Simulation summary

ScAgZrSe4 (space group Imma), Al substituting for Sc, 1 in 4 by DFT-HSE06 → computed widest gap near the Fermi level 1.016 eV, computed gap between filled and empty levels 1.016 eV
Mn6Co6WGe5 (space group P-62m), middle pair by DFT-r2SCAN (remark: doubtful: the cell, or its vacuum, may be too small for this result) → net spin moment of the cell 39.87 μB
MgYNi4 (space group F-43m), neutral Mg vacancy, 24-atom cell, from the pure elements by DFT-HSE06 (remark: doubtful: it includes the strain energy of another functional's geometry) → defect formation energy 1.44 eV
ordered InP<sub>0.2</sub>As<sub>0.2</sub>Sb<sub>0.6</sub> (space group Imm2, No. 44), point defect v<sub>In</sub> (q = 0) (site 4 of 5), 30-atom host supercell, chemical potentials taken from the elemental phases by DFT-PBEsol → defect formation energy 2.61 eV
Gd<sub>2</sub>AgZn (110) surface (space group P4/mmm, No. 123), 7.6-Å-thick slab by DFT-PBEsol → density of states within about 0.2 eV of the Fermi level 1.399 states/eV per atom, spin polarisation near the Fermi level -21.88 %, largest spin moment on one atom 7.104 μB
AuAg4 (space group I4/mmm) by MACE-MPA-0 (machine-learned potential) → energy of formation -0.02 eV per atom
ZrMoN (100) surface (space group P4/nmm, No. 129), 4.8-Å-thick slab by DFT-HSE06 (remark: doubtful: it includes the strain energy of another functional's geometry) → surface energy 3.20 J/m²
AgS<sub>2</sub> (space group Pa-3, No. 205), point defect v<sub>S</sub> (q = 0), 24-atom simulation cell, S-rich chemical potentials by r2SCAN+D4 → defect formation energy 1.40 eV